Computed values

Within r2SCAN molecular dynamics, the recoil ejection of HfF from the surface of fluorinated monoclinic HfO2(-111) with 18.3 × 10¹⁴ F atoms/cm² (centre-of-mass kick of 12.42 eV on HfF along the outward normal, anchored by 4 Hf-O and 4 Hf-F bonds, Hf 2.02 Å under the highest atom, 1.31 nm² cell, 0 K, one trajectory, fragment defined as the kicked atoms plus attached ligands, excluding any that came off) (remark: may be off, as the trajectory didn't conserve energy well) is found to have a magnetic moment within the departing fragment's atomic spheres (at 139.06 fs) of 0.00 μB, a magnetic moment within the departing fragment's atomic spheres (at 168.37 fs) of 0.00 μB, a magnetic moment within the departing fragment's atomic spheres (at 198.37 fs) of 0.00 μB, a magnetic moment within the departing fragment's atomic spheres (at 225.37 fs) of 0.00 μB, a magnetic moment within the departing fragment's atomic spheres (at 258.37 fs) of 0.00 μB and a magnetic moment within the departing fragment's atomic spheres (at 292.86 fs) of 0.00 μB.